First-principles data

crystal & space group & system & theory & result \\
\hline
MgZn2S3 & P3m1 & at p = 2 GPa & HSE06@PBE & computed energy gap 3.47 eV \\
Si5GeN8 & Cc & ε_[100] = -0.8%, uniaxial & PET-MAD-S 1.6 (machine-learned potential) & average volume per atom 10.7 A^3/atom \\